Crystal & Space group & System & Theory & Remark & Result \\
\hline
indium phosphide InP & F-43m & interstitial H atom at the In-type core of a perfect 60-degree dislocation, Burgers vector 1/2⟨110⟩, line along ⟨110⟩, glide plane (111), core structure: glide set, with a 5/7 ring and a single period, one defect per 16.7 Å of line & r2SCAN & this method missed its lab check in Si; includes the potential of a charged line, which depends on the cell & binding energy to the dislocation (positive if they attract, charge +1) 0.48 eV; binding energy to the dislocation (positive if they attract, charge -1) 1.41 eV \\
GaSb & F-43m & Ga vacancy at the Sb core of the 90° Shockley partial, Burgers vector 1/6⟨112⟩, line along ⟨110⟩, glide plane (111), core structure: glide set, with the double-period reconstruction, one defect per 17.3 Å of line & HSE06 on r2SCAN geometries & the same calculation in r2SCAN missed its lab check in Si; includes the potential of a charged line, which depends on the cell; an electronic state is unsure & binding energy to the dislocation (positive if they attract, Fermi level 0.1 eV above the valence band) 1.23 eV; binding energy to the dislocation (positive if they attract, Fermi level 0.58 eV above the valence band) 1.62 eV \\
SiC & P63mc & Ga on Si's site at the threading edge (a-type) dislocation, 4H polytype, Burgers vector 1/3⟨11-20⟩, line along [0001], glide plane (1-100), lowest core structure found, one defect per 10.1 Å of line & r2SCAN & this method missed its lab check in Si; may not be converged with the cell's size; a better reconstructed core would probably bind less & binding energy to the dislocation (positive if they attract, Fermi level 0.69 eV above the valence band) 1.78 eV; binding energy to the dislocation (positive if they attract, Fermi level 1.38 eV above the valence band) 1.43 eV \\
Si & Fd-3m & interstitial Ni at the Frank partial of vacancy type, Burgers vector 1/3⟨111⟩, line along ⟨110⟩, fault plane (111), core structure: 5/7 ring, with every atom fourfold, one defect per 15.4 Å of line & dielectric-dependent r2SCAN hybrid on r2SCAN geometries & the same calculation in r2SCAN missed its lab check & binding energy to the dislocation (positive if they attract, charge 0) 0.68 eV \\
GaN & P63mc & Cr on Ga's site at the threading edge (a-type) dislocation, Burgers vector 1/3⟨11-20⟩, line along [0001], glide plane (1-100), core structure: 8 ring, one defect per 10.4 Å of line & HSE06 on r2SCAN geometries & the same calculation in r2SCAN missed its lab check in Si; the clean core has a lower form, which was corrected for & binding energy to the dislocation (positive if they attract, Fermi level 0.65 eV above the valence band) 0.87 eV; binding energy to the dislocation (positive if they attract, Fermi level 2.84 eV above the valence band) 1.78 eV \\
cadmium telluride CdTe & F-43m & S substituting for Te at the Cd core of a 30° Shockley partial, Burgers vector 1/6⟨112⟩, line along ⟨110⟩, glide plane (111), core structure: glide set, unreconstructed, one defect per 18.5 Å of line & HSE06 on r2SCAN geometries & the same calculation in r2SCAN missed its lab check in Si & binding energy to the dislocation (positive if they attract, charge 0) 0.14 eV \\
gallium arsenide GaAs & F-43m & interstitial beryllium at the 90° Shockley partial with an arsenic core, Burgers vector 1/6⟨112⟩, line along ⟨110⟩, glide plane (111), core structure: glide set, with the double-period reconstruction, one defect per 16.0 Å of line & r2SCAN & this method missed its lab check in Si & binding energy to the dislocation (positive if they attract, charge 0) 1.81 eV \\
Ta & Im-3m & Cl interstitial at the 1/2⟨111⟩ 71° mixed dislocation, b = 1/2⟨111⟩, line direction ⟨111⟩, slip plane (110), defect spacing of 8.5 Å along the line & r2SCAN on PBEsol geometries & this method missed its lab check & binding energy to the dislocation (positive if they attract) 1.37 eV \\
gallium phosphide GaP & F-43m & Si substituting for P at the Ga core of a 90° Shockley partial, Burgers vector 1/6⟨112⟩, line along ⟨110⟩, glide plane (111), core structure: glide set, with the double-period reconstruction, one defect per 15.4 Å of line & dielectric-dependent r2SCAN hybrid on r2SCAN geometries & the same calculation in r2SCAN missed its lab check in Si; only the best place tried, as it's hardly bound or is repelled; includes the potential of a charged line, which depends on the cell & binding energy to the dislocation (positive if they attract, Fermi level at mid-gap, charge +1 at the core and -1 in the bulk) 0.10 eV \\
Nb & Im-3m & Y on Nb's site at the 1/2⟨111⟩ edge dislocation, Burgers vector 1/2⟨111⟩, line along ⟨112⟩, glide plane (110), one defect per 8.0 Å of line & r2SCAN on PBEsol geometries & this method missed its lab check in other metals & binding energy to the dislocation (positive if they attract) 1.16 eV \\
ZnO & P63mc & interstitial Cu at the threading edge (a-type) dislocation, Burgers vector 1/3⟨11-20⟩, line along [0001], glide plane (1-100), core structure: 8 ring, one defect per 10.4 Å of line & HSE06 on r2SCAN geometries & the same calculation in r2SCAN missed its lab check in Si & binding energy to the dislocation (positive if they attract, Fermi level 0.21 eV above the valence band) 1.81 eV; binding energy to the dislocation (positive if they attract, Fermi level 2.45 eV above the valence band) 1.81 eV \\
C & Fd-3m & S substituting for C at the 30° Shockley partial, Burgers vector 1/6⟨112⟩, line along ⟨110⟩, glide plane (111), core structure: glide set, with its core atoms paired along the line, one defect per 10.1 Å of line & dielectric-dependent r2SCAN hybrid on r2SCAN geometries & the same calculation in r2SCAN missed its lab check in Si & binding energy to the dislocation (positive if they attract, Fermi level at mid-gap, charge 0 at the core and +1 in the bulk) 3.82 eV \\